Computed values

| compound | space group | method | remark | result |
|---|---|---|---|---|
| Cs2Li2Cd2Se3S | C2 | GGA-PBEsol | - | hole eff. mass (directional harmonic avg.) 0.560 m0; polycrystalline shear modulus in the Voigt-Reuss-Hill approximation 15.18 GPa; polycrystalline Young's modulus (Hill) 37.93 GPa; Poisson's ratio from the Hill-averaged bulk and shear moduli 0.249; longitudinal sound velocity v$_{l}$ (polycrystalline) 3.079 km s⁻¹ |
| monoclinic Mg$_{2}$Cd$_{3}$Se$_{2}$S$_{3}$ | Cm | r2SCAN meta-GGA | - | hole eff. mass (directional harmonic avg.) 0.505 m0; polycrystalline shear modulus in the Voigt-Reuss-Hill approximation 17.53 GPa; polycrystalline Young's modulus (Hill) 47.62 GPa; maximum zone-centre vibrational frequency of the computational cell 341.4 cm^-1; energy relative to the composition-weighted average of Mg$_{2}$Cd$_{3}$Se$_{5}$ and Mg$_{2}$Cd$_{3}$S$_{5}$ in their Cm forms 3.222 meV/atom; Poisson's ratio from the Hill-averaged bulk and shear moduli 0.358 |
| rhombohedral Rb$_{2}$AuI | R3m | mTASK | doubtful | hole eff. mass (directional harmonic avg.) 8.630 m0 |
| monoclinic Al$_{3}$GaS$_{2}$Se$_{4}$ | Cm | r²SCAN+D4 | - | hole eff. mass (directional harmonic avg.) 0.507 m0 |
| rhombohedral CsBa$_{2}$O$_{6}$I | R3 | r2SCAN meta-GGA | doubtful | hole eff. mass (directional harmonic avg.) 3.246 m0 |
| monoclinic Rb$_{2}$SBr$_{4}$I$_{2}$ | C2/m | GGA-PBEsol | doubtful | hole eff. mass (directional harmonic avg.) 0.843 m0 |
| rhombohedral BaIn$_{2}$PbCl$_{6}$ | R3 | WC | - | hole eff. mass (directional harmonic avg.) 2.863 m0 |
| tetragonal LiAlSiO$_{4}$ | I$\bar{4}$ | GGA-PBEsol | doubtful | hole eff. mass (directional harmonic avg.) 5.427 m0 |
| In2GeCl2Br2 | Immm | rVV10 | doubtful | hole eff. mass (directional harmonic avg.) 0.823 m0 |
| Ba2LaBiO6 | R-3 | WC | doubtful | hole eff. mass (directional harmonic avg.) 4.103 m0 |
| monoclinic PtS$_{2}$Cl$_{2}$ | C2/m | LDA (VWN) | doubtful | hole eff. mass (directional harmonic avg.) 0.481 m0 |
| orthorhombic CdSnO$_{3}$ | Cmcm | N12 | - | hole eff. mass (directional harmonic avg.) 2.754 m0 |
| tetragonal MgZnSn$_{2}$As$_{4}$ | I$\bar{4}$ | TASK | - | hole eff. mass (directional harmonic avg.) 0.215 m0 |
| monoclinic ZnSiO$_{3}$ | C2/m | mBEEF | doubtful | hole eff. mass (directional harmonic avg.) 1.284 m0 |
| rhombohedral SrSnF$_{6}$ | R$\bar{3}$ | GGA-PBEsol | doubtful | hole eff. mass (directional harmonic avg.) 7.188 m0 |
| tetragonal InGaB$_{2}$N$_{4}$ | I$\bar{4}$2m | GGA-PBEsol | - | hole eff. mass (directional harmonic avg.) 0.466 m0; polycrystalline shear modulus in the Voigt-Reuss-Hill approximation 139.2 GPa; polycrystalline Young's modulus (Hill) 349.7 GPa; elastic stiffness coefficient c$_{11}$ 353.6 GPa; elastic stiffness coefficient c$_{12}$ 168.8 GPa |
| rhombohedral ordered Cs$_{0.5}$K$_{0.5}$H | R3m | GGA-PBEsol | - | hole eff. mass (directional harmonic avg.) 0.778 m0; polycrystalline shear modulus in the Voigt-Reuss-Hill approximation 8.08 GPa; polycrystalline Young's modulus (Hill) 19.92 GPa; elastic stiffness coefficient c$_{11}$ 22.54 GPa; elastic stiffness coefficient c$_{12}$ 8.50 GPa |
| cubic YRhTe | F$\bar{4}$3m | GGA-PBEsol | - | hole eff. mass (directional harmonic avg.) 0.150 m0; polycrystalline shear modulus in the Voigt-Reuss-Hill approximation 50.89 GPa; polycrystalline Young's modulus (Hill) 132.4 GPa; elastic stiffness coefficient c$_{11}$ 184.5 GPa; elastic stiffness coefficient c$_{12}$ 74.39 GPa |
| trigonal MgHg$_{2}$Zn$_{3}$S$_{6}$ | P3m1 | GGA-PBEsol | - | hole eff. mass (directional harmonic avg.) 0.391 m0; polycrystalline shear modulus in the Voigt-Reuss-Hill approximation 22.36 GPa; polycrystalline Young's modulus (Hill) 60.29 GPa; elastic stiffness coefficient c$_{11}$ 93.96 GPa; elastic stiffness coefficient c$_{12}$ 51.36 GPa |
| orthorhombic SbN$_{2}$F$_{5}$ | Immm | PBEsol+D3 | doubtful: it relaxed to a cell whose proportions differ from the given one's by over 8% | hole eff. mass (directional harmonic avg.) 4.687 m0 |
| Ba2Ag5AsSe5S | Cm | r²SCAN+rVV10 | - | hole eff. mass (directional harmonic avg.) 1.013 m0 |
| Li2AgPSe4 | I-42m | r2SCAN meta-GGA | - | hole eff. mass (directional harmonic avg.) 0.970 m0; maximum zone-centre vibrational frequency of the computational cell 421.4 cm^-1 |
| trigonal Ba$_{2}$NiPdO$_{6}$ | P3m1 | v2-sregTM | doubtful | hole eff. mass (directional harmonic avg.) 2.211 m0 |
| BaSrCaS3 | C2/m | HSE06 hybrid DFT | - | hole eff. mass (directional harmonic avg.) 0.548 m0; energy relative to the composition-weighted average of Ba$_{2}$CaS$_{3}$ and Sr$_{2}$CaS$_{3}$ in their P$\bar{3}$m1 forms 13.80 meV/atom |